NH3-assisted hydrolysis of the Si–N bond in the silicon nitride cluster model SiF3-NHSiH3 in aqueous solution, 3 extra explicit H2O, [etchant] = 1 M, associative pathway
functional: LC-ωPBE-D3(BJ)/SMD//B3LYP-D4
remark: this method missed its lab check; in ωB97M-V/SMD it lies below a neighboring minimum, so is no barrier from that side
Gibbs energy of the second transition state relative to the separated reactants (2 H transfers, 25 °C): -0.8 kJ/mol
Gibbs energy of the fourth transition state relative to the separated reactants (H transfer, 25 °C): -20.9 kJ/mol
Gibbs energy of the fifth transition state relative to the separated reactants (Si-N breaks, 25 °C): -12.9 kJ/mol

CH3NC(CH2)NCH2* + O* → CH3NC(CH2)NCH* + OH* on Ru(10-11)
functional: rev-vdW-DF2
C-H distance in the transition state (breaking bond): 1.60 Å
H-O distance in the transition state (forming bond): 1.32 Å
magnitude of the transition state's imaginary frequency (rigid slab): 1553 cm-1
net Bader charge on the adsorbate in the transition state: -1.64 e
zero-point correction to the forward barrier: -0.17 eV

clean GaN(10-10), etch step *NH + HBr(g) → Br (on 1 Ga) + *NH-H (HBr splitting its H-Br bond; once the site has reacted with 1 HBr), lateral cell size: 0.99 nm²
functional: rev-vdW-DF2//r2SCAN+rVV10
remark: not checked against measurements
adsorption energy before reaction (negative if bound): -0.47 eV
reaction energy (from the separated reactants to the product): -1.55 eV

low-cristobalite SiO2(101) (single-silanol coverage: 4.9 nm⁻²), band of the skeletal bend at C bonded to three C and N (mixed with the C-C stretch of CH3 bonded to C; rock of CH3 bonded to C; the highest in wavenumber of 3 such; 5 modes per cell) at the reacting site after the step O-H* + Mo(NtBu)2(NMe2)2 → O-Mo(NtBu)2(NMe2)* + HNMe2, slab model with a cell area of 1.6 nm²
functional: r2SCAN+rVV10
remark: the product may have lower forms
share of the named motion in the band: 53 %

ZrO2:(Ca,Mo) in the polar Pca2₁ phase, on 3.12% and 3.12% of cation sites respectively, zero stress, one Zr30CaMoO64 special quasirandom structure (SQS)
functional: r2SCAN+rVV10
effective coordination number of O: 3.3
mean bond length of O: 2.134 Å

fully passivated Si(100)-2×1 with one NH2 on each dimer atom along one side of the row and one H on each along the other, band of the Si-N stretch of NH2 bonded to Si (mixed with the motion of the slab's own bonds; one mode per cell) at the reacting site after the step N-H* + MoO2Cl2 → N-MoO2Cl* + HCl, slab model with a cell area of 1.2 nm²
functional: PBEsol
remark: not checked against measurements; the product may have lower forms; rough, from few k-points
infrared intensity (per cell, summed over both in-plane directions): 13 km/mol

the gas-phase dissociative electron attachment e⁻ + SiMeBr2 → SiMeBr⁻ + Br
functional: CCSD(T)//ωB97X-D3(BJ)
remark: not checked against measurements
thermochemical threshold energy at 0 K: 1.59 eV

a-SiCN:H (39 at.% H, Si36N22C28H54), reaction Si-N + H2O → Si-OH + H-N of one molecule with one Si-N bond, mean value for 3 representative bonds
functional: PBE0-D3(BJ) on r2SCAN+rVV10 geometries
remark: the same calculation in r2SCAN+rVV10 missed its lab check on reaction energies; the glass is a bond-switching model; at some sites the attacked bond doesn't fully break
reaction energy (from the free gas and the empty glass, negative if favourable): 0.66 eV

Cu(111) surface carrying 9.1 adsorbed iodine atoms per nm², with no termination before adsorption, in-plane supercell area: 0.66 nm2
functional: r2SCAN+rVV10
remark: a rebuilt layer, which a real surface needn't reach
mean Bader charge before the modification (surface Cu bonded to 1 I of the added atoms): -0.03 e
mean Bader charge after the modification (surface Cu bonded to 1 I of the added atoms): 0.10 e
mean length of the intact back bonds to Cu before the modification (surface Cu bonded to 1 I of the added atoms): 2.512 Å
mean length of the intact back bonds to Cu after the modification (surface Cu bonded to 1 I of the added atoms): 2.512 Å

4H-SiC (P6_3mc, #186), vacancy–O complex (V_Si–O_i), 4H, charge state +1, S = 1/2, hexagonal Si site, approximately Cs symmetry
functional: HSE06
remark: a lower, rearranged state exists
net spin on all the C atoms: 0.90 electrons
net spin on all the O atoms: 0.04 electrons
net spin on all the Si atoms: 0.06 electrons

hydroxyl-covered (0001) face of alpha-Al2O3 with 15.3 bridged OH groups/nm², band of the skeletal bend at CH bonded to two C (mixed with the skeletal bend at C bonded to three C; one mode per cell) at the reacting site after the step O-H* + Hf(MeCp)2Me(OMe) → O-Hf(MeCp)2(OMe)* + CH4, slab model with a cell area of 1.4 nm²
functional: r2SCAN+rVV10
remark: such values missed their lab check in r2SCAN+rVV10; the product may have lower forms
harmonic wavenumber: 604 cm-1
harmonic wavenumber with D in place of H: 504 cm-1

aqueous deprotonation reaction [Ga(C2H6O7P2)(H2O)4]⁺ → [Ga(C2H6O7P2)(OH)(H2O)3] + H⁺, ligand, in any protonation state: 1-hydroxyethane-1,1-diphosphonate
functional: ωB97M-V/SMD//B3LYP-D4 with no outer waters and a literature proton hydration energy
remark: this method missed its lab check; the method's mean absolute error on like measurements is 4.1 log units
pKa at 25 °C: 0.5
standard Gibbs energy of reaction at 25 °C: 2.9 kJ/mol

single gas-phase pair of neutral B and Sn atoms, lowest-energy state found, zero impact parameter, as a function of c.m. collision energy
functional: scalar-relativistic r2SCAN
remark: not checked against measurements
distance of closest approach (at 1000 eV): 0.3989 Å
distance of closest approach (at 3000 eV): 0.2527 Å

ZrSiO4 (I41/amd), vacancy of O, in its lowest form at each charge
functional: HSE06
remark: not checked against measurements
relaxation volume (charge 0): -3.2 Å³
slope of the formation energy with tensile biaxial strain in the (001) plane (charge 0): 39 meV/%
slope of the formation energy with tensile strain under uniaxial stress along [100] (charge 0, minimum over orientations): 15 meV/%
slope of the formation energy with tensile strain under uniaxial stress along [100] (charge 0, maximum over orientations): 23 meV/%

Be,O-codoped wurtzite AlN with 4.17% of the cation sites occupied by Be and 4.17% of the anion sites by O, no applied stress, one quasirandom Al46Be2N46O2 supercell, single-domain homogeneous reversal by way of the h-BN-type structure
functional: LDA
remark: not checked against measurements
switching barrier: 193.5 meV per formula unit
energy of the reversed state relative to the start, with the dopants left in place: 0.8 meV per formula unit
spontaneous polarization (half the charge switched along c): 135.3 μC/cm²

AlN(0001), with three F for every four top Al atoms, reaction AlCl2* + F* + SiCl4(g) → AlCl3* + SiFCl3(g) at a top Al atom (originally bonded to 3 N and 3 F), in-plane supercell area: 1.33 nm2
functional: rev-vdW-DF2//r2SCAN+rVV10
remark: not checked against measurements; the polar slab has an unscreened field
reaction energy of the ligand's uptake: -0.46 eV

ordered Hf0.5Zr0.5O2 (Pc, #7), N in an interstitial position (N_i), polar orthorhombic phase, Hf and Zr in alternate (001) planes, charge -1, on the O site with 2 Zr at 2.04 to 2.16 Å and 1 Hf at 2.13 Å, atom: Hf with 7 O at 2.04 to 2.87 Å and 1 N at 2.15 Å, 2.2 Å from the defect
functional: HSE06 ΔSCF on r2SCAN geometries
remark: such values missed their lab check, which had only other elements; the frozen core may make Hf's shifts 10 to 20% too large
core-level Hf 4f binding-energy shift (relative to the perfect crystal): -0.40 eV

amorphous SiO2 with an orthorhombic Hf0.5Zr0.5O2(100) overlayer, Si atom (bonded to 4 O at 1.58 to 1.62 Å; 5.9 Å into the amorphous SiO2 from the interface) in a stack
functional: r2SCAN ΔSCF on HSE06 geometries
remark: atoms' shifts narrowly missed their lab check; one small model of the interface; the alloy is an ordered stand-in; the frozen core made Si's shifts 12% too large in test molecules
core-level Si 2p binding-energy shift (relative to the mean line inside the amorphous SiO2): -0.17 eV

gas-phase dissociative electron attachment e⁻ + BCl2(OPh) → BCl2 + OPh⁻
functional: r2SCAN-D4//ωB97X-D3(BJ)
remark: not checked against measurements
thermochemical threshold energy at 0 K: 2.42 eV

Si2N2O (Cmc2_1, #36), vacancy–H complex (V_Si–H_i), charge -2, spin 1/2, about C1 symmetry, nucleus: O with 2 Si at 1.62 to 1.63 Å, 2.7 Å from the atom with the most spin
functional: HSE06
isotropic ¹⁷O hyperfine coupling a: -2.58 MHz
axial ¹⁷O hyperfine coupling b (A∥ = a + 2b): -1.85 MHz
quadrupole coupling eQVzz/h of ¹⁷O: -5.25 MHz
field-gradient asymmetry η: 0.11
net spin on the atom (in its Voronoi cell): 0.008 electrons
net p spin on the atom (in its PAW sphere): 0.007 electrons

atomic C on the Ru/Si-terminated CsCl-type RuSi(110) surface, lowest-energy site at a coverage of 1.4 C/nm²
functional: rev-vdW-DF2
height of C above the clean surface's top atoms: 0.01 Å
distance from C to the nearest Si: 1.82 Å
distance from C to the nearest Ru: 2.18 Å
Bader charge of C: -1.83 e

the gas-phase ion-pair formation e⁻ + SiCl2(OMe) → SiCl2⁻ + OCH3⁺ (rearranged) + e⁻
functional: r2SCAN-D4//ωB97X-D3(BJ)
remark: not checked against measurements
thermochemical threshold energy at 0 K: 9.21 eV

[Mn(HO2)2(H2O2)(OH)(H2O)2](aq), octahedral, quintet, ligand bound by 2 O and 1 OH, protonated at O ×3 and coordinated O; ligand, in any protonation state: peroxide
functional: B3LYP-D4/C-PCM with no outer waters
O-H bond length of the most positive H: 0.973 Å
zero-point energy: 327.0 kJ/mol
coordination number of Mn: 6

a free-standing (111) film of 10 cation layers cut from polar orthorhombic (Pca21) ZrO2, polar axis c, with 4 H2O taken up on each face and 1 × (H⁺ taken off on the positive face and H⁺ added on the negative face) per 46 Å² cell
functional: one-shot HSE06 on r2SCAN+rVV10 orbitals and geometries
remark: this method missed its lab check; some molecules are loosely bound and turn easily; sensitive to the arrangement of H; the k-mesh can miss a band edge
ionisation energy (from the bulk band edge, polarization's positive face): 7.09 eV
ionisation energy (from the bulk band edge, polarization's negative face): 6.05 eV

product complex of the gas-phase oxygen transfer RuOF4 + CO → RuF4 + CO2, S = 0
functional: PW6B95-D3(BJ)//ωB97X-D3(BJ)
remark: not checked against measurements
enthalpy at 298 K relative to the separated reactants: -211.5 kJ/mol

rutile SnO2, Sn monovacancy (V_Sn), charge -2, spin 1, about Ci symmetry, nucleus: O with 2 Sn at 2.07 to 2.10 Å, with the most spin, mean of 2 alike
functional: HSE06
remark: this charge is never the stable one
net p spin on the atom (in its PAW sphere): 0.726 electrons

gas-phase reaction Bi(CF3)3 → Bi(CF3)2 + CF3
functional: ωB97M(2)//PBE0-D3(BJ)
remark: not checked against measurements
bond dissociation enthalpy at 298 K: 199.4 kJ/mol

pristine TiN(100), reaction [C4H7O]* + Ru(EtCp)2 → EtCp* + [C4H7O]Ru(EtCp)* (Ru(EtCp)2 = bis(ethylcyclopentadienyl)ruthenium) at a full inhibitor layer of butanal (bound by butanal → C4H7O* + ½ H2; 5.6 per nm²), supercell area 1.78 nm², p_gas = 10 Pa
functional: transition-state theory on optB88-vdW//r2SCAN+rVV10
remark: not checked against measurements; a structure isn't fully relaxed; from a constrained structure, not a true saddle; the final products' energy is unknown; with estimated vibrations
log10 of the net rate per site in s⁻¹, ignoring competing reactions (150 °C): -81.2
log10 of the net rate per site in s⁻¹, ignoring competing reactions (250 °C): -65.9
log10 of the net rate per site in s⁻¹, ignoring competing reactions (350 °C): -55.4

a-In–Ga–Zn–O with cation ratio In:Ga:Zn = 2:1:1, Zn atom (bonded to 4 O; 3.96 Å from the defect) at an O vacancy holding one H (charge -1; as H on metal; the missing O was bonded to 4 In; nearest metals In at 1.9 Å, In at 2.4 Å, In at 2.7 Å, In at 2.9 Å and In at 3.5 Å)
functional: HSE06 on r2SCAN geometries
remark: such values missed their lab check; a learned potential made the glass; it may ionize in a larger cell; metals trap two of the electrons, and in HSE06 such forms are almost never as stable as charge +1
quadrupole coupling C_Q of ⁶⁷Zn: 17.8 MHz

amorphous indium gallium oxide with an atomic In:Ga ratio of 3:1, O atom (bonded to 2 In and 1 Ga at 1.83 to 2.18 Å), sample 1, generated by quenching, no defect introduced
functional: HSE06 on r2SCAN geometries
remark: such values missed their lab check; a learned potential made the glass
quadrupole coupling C_Q of ¹⁷O: 4.72 MHz

a-In–Ga–Zn–O with cation ratio In:Ga:Zn = 1:4:1, In atom (neighbours O at 2.01, 2.11, 2.22, 2.34 and 2.37 Å; nearest metal Ga at 2.94 Å; 2.32 Å from the defect) at an O vacancy (charge +1; the missing O was bonded to 3 In and 1 Ga; nearest metals Ga at 1.9 Å, In at 2.3 Å, In at 2.6 Å, In at 2.6 Å and Ga at 3.2 Å)
functional: HSE06 on r2SCAN geometries
remark: a learned potential made the glass; this form is never the stable one in HSE06
net s spin on the atom (in its PAW sphere): 0.028 electrons
net p spin on the atom (in its PAW sphere): 0.014 electrons
net d spin on the atom (in its PAW sphere): 0.005 electrons

Al3Li (Pm-3m, #221), Al monovacancy (V_Al)
functional: r2SCAN + dilute-defect thermodynamics
remark: this method missed its lab check on diffusion in compounds
effective (Arrhenius) formation energy at 300 °C (stoichiometric crystal): 0.92 eV
effective (Arrhenius) formation energy at 300 °C (0.2 at.% excess Al): 0.95 eV
effective (Arrhenius) formation energy at 300 °C (0.2 at.% excess Li): 0.89 eV